First-principles data

* RuSi (Pm3̄m, No. 221), vacancy-assisted copper migration, Ru-site substitutional–vacancy pair, vacancy also on the Ru site: r2SCAN (remark: not checked against measurements; an upper bound; activation energies built on it missed their lab check) activation energy for migration in three dimensions 3.72 eV, energy of the highest solute–vacancy exchange transition state above the lowest-energy solute–vacancy pair 1.91 eV
* MoP (P6̄m2, No. 187), vacancy-assisted sodium migration, Mo-site substitutional–vacancy pair, vacancy also on the Mo site: r2SCAN (remark: not checked against measurements; a structure wasn't relaxed in its final electronic state; activation energies built on it missed their lab check) migration barrier within the (001) plane 3.92 eV, upper limit on the migration energy for diffusion in all three dimensions 5.35 eV, energy of the highest solute–vacancy exchange transition state above the lowest-energy solute–vacancy pair 0.84 eV
* diffusion of the interstitial C along the Σ5 (310)[001] symmetric tilt grain boundary in fluorite NiSi2: PBEsol (remark: not checked against measurements) migration activation energy Ea,m parallel to [001] 1.81 eV, migration activation energy Ea,m parallel to [13̄0] 1.84 eV, migration barrier along the easiest direction, referenced to bulk 1.31 eV, migration barrier in the easiest direction minus the bulk's, plus the segregation energy -0.89 eV
* Ti₃SiC₂ (P6₃/mmc, No. 194), vacancy-assisted indium migration, Si-site substitutional–vacancy pair, vacancy also on the Si site: optB86b-vdW on r2SCAN geometries (remark: not checked against measurements; activation energies built on it missed their lab check) migration barrier within the (001) plane 0.90 eV, energy of the highest solute–vacancy exchange transition state above the lowest-energy solute–vacancy pair 0.90 eV
* ZrC (Fm3̄m, No. 225), molybdenum hopping between interstitial positions: HSE06 on r2SCAN geometries (remark: not checked against measurements; a hybrid on so coarse a k-mesh is unreliable in a metal) activation energy for migration in three dimensions 1.35 eV
* cubic ZnS, helium hopping between interstitial positions, path: the lowest for long-range travel, charge 0: r2SCAN (remark: not checked against measurements) diffusion energy barrier 0.71 eV, migration volume (positive if pressure raises the barrier) 2.5 Å3, slope of migration energy vs. tensile biaxial strain in the (001) plane -10 meV/%, (∂Em/∂ε)_min over orientations, uniaxial stress along [110], tension positive -21 meV/%, maximum strain derivative of the migration barrier over orientations, uniaxial stress along [110] (tensile strain positive) 11 meV/%
* CuAl2 (I4/mcm), V migration by the vacancy mechanism, on Al's site, paired with a vacancy of Al: optB86b-vdW on r2SCAN geometries (remark: not checked against measurements; an upper bound; activation energies built on it missed their lab check) migration barrier within the (110) plane 1.17 eV, upper limit on the migration energy for diffusion in all three dimensions 2.15 eV, energy of the highest solute–vacancy exchange transition state above the lowest-energy solute–vacancy pair 1.15 eV
* sinoite (Si₂N₂O), gold hopping between interstitial positions, path: the lowest for long-range travel along one line, charge -1: r2SCAN (remark: not checked against measurements) diffusion energy barrier 0.59 eV
* W₂C (P3̄1m, No. 162), vacancy-assisted germanium migration, W-site substitutional–vacancy pair, vacancy also on the W site: r2SCAN (remark: not checked against measurements; activation energies built on it missed their lab check) energy barrier for migration parallel to [001] 3.31 eV, upper limit on the migration energy for diffusion in all three dimensions 3.77 eV, energy of the highest solute–vacancy exchange transition state above the lowest-energy solute–vacancy pair 2.86 eV
* ZrSi₂ (Cmcm, No. 63), interstitial zirconium (Zrᵢ): r2SCAN (remark: this method missed its lab check on diffusion in compounds; a lower path may exist; the path runs obliquely to this direction) activation energy for migration along [001] 0.63 eV
* diffusion of the interstitial F along the coincidence interface of Si-terminated NiSi2(111) with Ti-terminated TiN(111), 7:12 coincidence cell, rotation angle 10.9°, TiN strained by -2.8% and -2.8%: PBEsol (remark: the same calculation in r2SCAN missed its lab check; an idealized interface) migration activation energy Ea,m parallel to [1̄01] 1.75 eV, migration activation energy Ea,m parallel to [12̄1] 1.75 eV, migration barrier along the easiest direction, referenced to bulk 0.59 eV, migration barrier in the easiest direction minus the bulk's, plus the segregation energy -1.50 eV
* fluorite CaF₂, argon hopping between interstitial positions, path: the lowest for long-range travel, charge 0: HSE06 (remark: not checked against measurements) diffusion energy barrier 1.01 eV, migration volume (positive if pressure raises the barrier) 3.6 Å3, biaxial strain sensitivity of the activation energy for migration, (001) plane, tension positive, signed minimum over orientations -36 meV/%, rate of change of the diffusion barrier with equibiaxial tensile strain in the (001) plane, highest value over orientations -24 meV/%, (∂Em/∂ε)_min over orientations, uniaxial stress along [110], tension positive -60 meV/%, maximum strain derivative of the migration barrier over orientations, uniaxial stress along [110] (tensile strain positive) 48 meV/%
* diffusion of the O interstitial or interstitialcy along the (10-12) twin boundary in WC-type TaN: RPBE (remark: not checked against measurements) migration activation energy Ea,m parallel to [12̄10] 1.32 eV, migration activation energy Ea,m parallel to [101̄1̄] 3.78 eV, migration barrier along the easiest direction, referenced to bulk -2.44 eV, migration barrier in the easiest direction minus the bulk's, plus the segregation energy -5.46 eV
* diffusion of the pair of substitutional P and a vacancy on Si sites along the (011) twin boundary in C54 TiSi2, with a the shortest axis and c the longest: PBEsol (remark: not checked against measurements) migration activation energy Ea,m parallel to [100] 0.97 eV, migration activation energy Ea,m parallel to [011̄] 0.97 eV, migration barrier along the easiest direction, referenced to bulk 0.30 eV, migration barrier in the easiest direction minus the bulk's, plus the segregation energy -0.14 eV
* Ni₃Si (Pm3̄m, No. 221), vacancy-assisted silver migration, Ni-site substitutional–vacancy pair, vacancy also on the Ni site: r2SCAN (remark: not checked against measurements; an upper bound; activation energies built on it missed their lab check) activation energy for migration in three dimensions 1.30 eV, energy of the highest solute–vacancy exchange transition state above the lowest-energy solute–vacancy pair 0.52 eV
* TiN (Fm3̄m, No. 225), vacancy-assisted beryllium migration, Ti-site substitutional–vacancy pair, vacancy also on the Ti site: RPBE on r2SCAN geometries (remark: not checked against measurements; activation energies built on it missed their lab check) activation energy for migration in three dimensions 2.75 eV, energy of the highest solute–vacancy exchange transition state above the lowest-energy solute–vacancy pair 2.75 eV
* TaSi₂ (P6₂22, No. 180), gallium hopping between interstitial positions: optB86b-vdW on r2SCAN geometries (remark: not checked against measurements) energy barrier for migration parallel to [001] 0.62 eV, activation energy for migration in three dimensions 0.66 eV, solution energy at the highest saddle point, relative to bulk Ga 4.89 eV, E_int − E_min, with E_int for the true interstitial and E_min for the lowest-energy form, on a host site 0.17 eV, interstitial migration energy Em along a path that never takes a substitutional site 1.48 eV
* Ni₂Si (Pnma, No. 62), iron hopping between interstitial positions, lattice parameters b < a < c: RPBE on r2SCAN geometries (remark: not checked against measurements) energy barrier for migration parallel to [010] 0.64 eV, migration barrier within the (001) plane 0.68 eV, activation energy for migration in three dimensions 0.72 eV, solution energy at the highest saddle point, relative to bulk Fe 3.78 eV, E_int − E_min, with E_int for the true interstitial and E_min for the lowest-energy form, on a host site 0.29 eV, interstitial migration energy Em along a path that never takes a substitutional site 1.07 eV
* diffusion of the pair of substitutional Mg and a vacancy on Si sites along the coincidence interface of tetragonal MoSi2(110) with Ti-terminated TiN(111), 4:9 coincidence cell, rotation angle 0.1°, TiN strained by 0.9% and 0.6%: RPBE (remark: the same calculation in r2SCAN missed its lab check; an idealized interface) migration activation energy Ea,m parallel to [1̄11] 1.95 eV, migration activation energy in-plane, at right angles to [1̄11] 1.95 eV, migration barrier along the easiest direction, referenced to bulk 1.17 eV
* RhSi (Pnma, No. 62), cadmium hopping between interstitial positions, lattice parameters b < a < c: r2SCAN (remark: not checked against measurements) energy barrier for migration parallel to [010] 1.65 eV, migration barrier within the (100) plane 1.84 eV, activation energy for migration in three dimensions 1.91 eV, solution energy at the highest saddle point, relative to bulk Cd 5.75 eV
* diffusion of the pair of substitutional Si and a vacancy on Al sites along the Σ5 (310)[001] symmetric tilt grain boundary in L12 Al3Sc: r2SCAN (remark: not checked against measurements) migration activation energy Ea,m parallel to [001] 1.62 eV, migration activation energy Ea,m parallel to [13̄0] 2.27 eV, migration barrier along the easiest direction, referenced to bulk 0.45 eV, migration barrier in the easiest direction minus the bulk's, plus the segregation energy -1.17 eV
* diffusion of the pair of substitutional Cu and a vacancy on Ni sites along the coincidence interface of NiAl(110) with Si-terminated 3C-SiC(111), matched at 10:14 surface cells, rotated by 10.9°, SiC strained by 1.4% and -0.6%: RPBE (remark: the same calculation in r2SCAN missed its lab check; an idealized interface; a path might leave an antisite behind) migration activation energy Ea,m parallel to [11̄0] 2.59 eV, migration barrier along the easiest direction, referenced to bulk 0.19 eV, migration barrier in the easiest direction minus the bulk's, plus the segregation energy -0.22 eV
* diffusion of the pair of substitutional Al and a vacancy on Si sites in bulk fluorite CoSi2: RPBE (remark: not checked against measurements) energy barrier for migration 1.76 eV
* MoSi₂ (I4/mmm, No. 139), V_MoV_Si: RPBE (remark: the same calculation in r2SCAN missed its lab check on diffusion in compounds; a lower path may exist; uses lower magnetic states in which it wasn't relaxed) Em in the basal plane 3.63 eV, in-plane (basal) migration barrier Em (reference: lowest metastable intermediate on the path) 3.31 eV, activation energy for migration along [001] 4.51 eV